clean AlN(11-20), reaction B(C2H5)3(g) → B(C2H5)2* + C2H5* (dissociative adsorption; B(C2H5)2 goes to the N atom and C2H5 to the Al atom) at two bonded surface atoms (bare Al and bare N), 1.07 nm² cell; r²SCAN+rVV10 (remark: charges from the smooth valence density); Bader atomic charge on the reacting N centre at the saddle point -2.40 e; Bader atomic charge on the reacting Al centre at the saddle point 2.40 e; Bader atomic charge on the reacting B centre at the saddle point 1.98 e; Bader atomic charge on the reacting C centre at the saddle point -0.66 e
GaN(0001) with 0.75 ML Cl (relative to top-layer Ga), etch step *GaCl2 + HCl(g) → *GaCl2-Cl + H (on 1 N), where Cl is shared with Ga and Ga (HCl splitting its H-Cl bond), simulation cell with a 1.05 nm² cross-section parallel to the surface; r²SCAN+rVV10 (remark: the polar slab has an unscreened field; the saddle covers only a later part of the step); QTAIM charge of the reacting N atom in the transition state -1.59 e; QTAIM charge of the reacting Ga atom in the transition state 1.70 e; QTAIM charge of the reacting Cl atom in the transition state -0.49 e; QTAIM charge of the reacting H atom in the transition state 0.38 e